{"formula": "O1-CoO2", "sg": "P-3m1", "case": "sheet, 2 layers", "xc": "r²SCAN+D3(BJ)", "mean nearest-neighbor separation [angstrom]": 1.857, "geometric thickness (center to center of the outermost atoms) [angstrom]": 6.210, "avg. interlayer spacing [angstrom]": 4.340}
{"formula": "TiW2 (100) surface", "sg": "Fmmm", "case": "film 7.9 angstroms in thickness", "xc": "PBE", "mean nearest-neighbor separation [angstrom]": 2.610, "film thickness (nucleus to nucleus) [angstrom]": 6.336, "shortest nearest-neighbor distance [angstrom]": 2.504}
{"formula": "Ge2NiPt (100) surface", "sg": "Pmn2_1", "case": "film 7.3 angstroms in thickness", "xc": "PBE", "mean nearest-neighbor separation [angstrom]": 2.411, "film thickness (nucleus to nucleus) [angstrom]": 5.696, "shortest nearest-neighbor distance [angstrom]": 2.331}
{"formula": "Mo", "case": "(111)-oriented film, approx. thickness 8 Å, Fe instead of the outermost Mo", "xc": "PBEsol", "mean nearest-neighbor separation [angstrom]": 2.503, "geometric thickness (center to center of the outermost atoms) [angstrom]": 6.454, "substituent–host NN distance in the slab [angstrom]": 2.329}